DFT results

At the HISS level, NiAs-type CuSn (biaxially strained by -1% in the (0001) plane) shows a calculated electronic band gap of 0.00 eV.